Computed values

Sr$_4$MgZn$_3$ (space group Pmm2, #25), V$_{\mathrm{Zn}}^{×}$ center (7-fold site), 32-atom cell by HSE06 => average DOS within approximately ±0.4 eV of the Fermi level 0.748 states/eV per atom
Y8P3Se4S (space group R-3m), neutral P interstitial, 32-atom cell by r2SCAN => max. displacement of host atoms 2.384 Å
KH3O2 (space group P21/c) by HSE06 => computed max. energy gap near E$_F$ 6.066 eV, computed HOMO-LUMO gap 6.066 eV
MgCdZnSe$_3$ (space group Cm, #8), V$_{\mathrm{Se}}^{×}$ center (next to 1 Cd, 1 Mg and 2 Zn), 36-atom cell by optB86b-vdW => computed max. energy gap near E$_F$ 1.590 eV, computed HOMO-LUMO gap 1.590 eV
triiron tetraoxide (space group Amm2, #38) by HSE06 => average DOS within approximately ±0.4 eV of the Fermi level 0.148 states/eV per atom, highest spin magnetic moment among all atomic sites 3.970 μB [expt.: Fe3O4 (Fd-3m): ordered moment 3.7 μB (powder, for Fe, 298 K, B (octahedral) site, room temperature uncertain)]
HfPdGa2 (space group Pnma) by PBEsol => ΔH$_f$ -0.66 eV/atom
KCuSe (space group P6$_3$/mmc, #194), K$_{\mathrm{i}}^{×}$ center, 24-atom cell, from the pure elements by PBEsol => formation energy E$_f$ 2.66 eV
(1 1 0) Zr$_2$NbRh surface (space group P4/mmm, #123), 4.7 Å film by HSE06 => E$_{vac}$ − E$_F$ 3.82 eV
Ti$_2$WMoC$_4$ (space group R3m, #160) by HSE06 => average DOS within approximately ±0.2 eV of the Fermi level 0.283 states/eV per atom
MgRuIrSn (space group F$\bar{4}$3m, #216), V$_{\mathrm{Ru}}^{×}$ center, 32-atom cell by vdW-DF-cx => average DOS within approximately ±0.4 eV of the Fermi level 0.522 states/eV per atom
MoFePtNi (space group I-4m2), (100) surface, 5.4 Å film by r2SCAN => average DOS within approximately ±0.2 eV of the Fermi level 0.849 states/eV per atom, spin polarization around the Fermi energy -22.68 %, highest spin magnetic moment among all atomic sites 3.284 μB
rhombohedral graphite (carbon), Li$_{\mathrm{C}}$ center, 1 in 50 by PET-OMat-S (machine-learned potential) (remark: doubtful: it includes the strain energy of another functional's geometry) => substitutional energy 6.16 eV
YRh$_4$Si$_2$ (space group P4$_2$/mnm, #136) by optB88-vdW => average DOS within approximately ±0.4 eV of the Fermi level 0.650 states/eV per atom
Nb$_2$W$_2$S$_5$Se$_3$ (space group Cm, #8) by GFN1-xTB (tight binding) (remark: doubtful: it relaxed to a cell whose proportions differ from the given one's by over 8%) => average DOS within approximately ±0.4 eV of the Fermi level 0.548 states/eV per atom
SbSeCl, free-standing 2D crystal by PBEsol (remark: doubtful) => CBM depth below vacuum 4.54 eV
ScInGaAlN$_4$ (space group Pm, #6) by rSCAN => atomic volume 12.9 A^3/atom